First-principles data

formula; symmetry; method; result
BaBi3; Cmcm; r2SCAN+rVV10; worst-axis resistivity scaling figure of merit ρ0 × λ 43.9 ×10⁻¹⁶ Ω m²
Nb₅Ga₄; P6₃/mcm; r2SCAN; "average Bader charge of Nb 0.71 e; average Bader charge of Ga -0.88 e"
KAuI₃; P2₁/c; r2SCAN+rVV10; "elastic constant C44 4.5 GPa; elastic constant C55 5.1 GPa; elastic constant C66 12.0 GPa; elastic constant C15 0.2 GPa; elastic constant C25 0.0 GPa; elastic constant C35 -0.9 GPa"
Sr₂Pd₃AgIn₄; P-4m2; r2SCAN; worst-axis resistivity scaling figure of merit ρ0 × λ 24.1 ×10⁻¹⁶ Ω m²